Calculated properties

1. silver scandium hafnium sulfide AgScHfS4 [Imma, no. 74], valence-band holes: HSE06+SOC Seebeck coefficient at 600 K (doping 1e+18 per cm³) 601 μV/K, Seebeck coefficient at 600 K (doping 1e+19 per cm³) 406 μV/K, Seebeck coefficient at 600 K (doping 1e+20 per cm³) 230 μV/K, Seebeck coefficient at 600 K (doping 1e+21 per cm³) 99 μV/K